{"formula": "Cu4LaMg", "sg": "F-43m, No. 216", "xc": "r2SCAN meta-GGA", "bulk modulus K [GPa]": 88}
{"formula": "BiVZr2", "sg": "I4/mcm, No. 140", "xc": "r2SCAN meta-GGA", "net magnetic moment μ [μ_B/atom]": 0.0}
{"formula": "AuLaPt", "sg": "P-62m, No. 189", "xc": "r2SCAN meta-GGA", "D_calc [g/cm^3]": 12.98, "energy above the convex hull of competing phases [meV per atom]": -3, "atomization energy per atom [eV/atom]": 5.38, "Fermi-level density of states [per eV per atom]": 0.42}
{"formula": "TiNb2Fe2Co2Zn", "sg": "P-4m2", "xc": "r2SCAN meta-GGA", "formation energy per atom [eV/atom]": -0.1}
{"formula": "IrO5V2", "sg": "P4/mmm, No. 123", "xc": "r2SCAN+U", "net magnetic moment μ [μ_B/atom]": 0.0}
{"formula": "Nb2SiO7", "sg": "P21", "xc": "r2SCAN+rVV10", "net magnetic moment μ [μ_B/atom]": 0.0}
{"formula": "CoZn", "sg": "Pmma, No. 51", "xc": "r2SCAN meta-GGA", "D_calc [g/cm^3]": 8.60, "energy above the convex hull of competing phases [meV per atom]": 89, "atomization energy per atom [eV/atom]": 3.07, "Fermi-level density of states [per eV per atom]": 0.67}
{"formula": "Mn4Nb8O7", "sg": "Cmmm, No. 65", "xc": "r2SCAN meta-GGA", "modulus of rigidity (G) [GPa]": 116, "Young's modulus [GPa]": 289}
{"formula": "Bi2Cu4O", "sg": "C2/m, No. 12", "xc": "r2SCAN+rVV10", "formation energy per atom [eV/atom]": -0.2}
{"formula": "CuAu-type BiNa", "experiment": "formation enthalpy -15.6 kcal/mol (298 K)", "xc": "r2SCAN+rVV10", "formation energy per atom [eV/atom]": -0.4}
{"formula": "Al3Mn(111) surface", "sg": "I4/mmm, No. 139", "xc": "r2SCAN meta-GGA", "work function [eV]": 4.2}
{"formula": "CoAu2Mo2Te5", "sg": "R-3m", "xc": "r2SCAN+rVV10", "volume [A^3/atom]": 24}